K₂B₁₁C [P4mm] | DFT-r2SCAN | density of B p states at the Fermi level 0.122 per eV per atom of any kind
NaYB₈ [Cmmm] | DFT-r2SCAN | density of B p states at the Fermi level 0.079 per eV per atom of any kind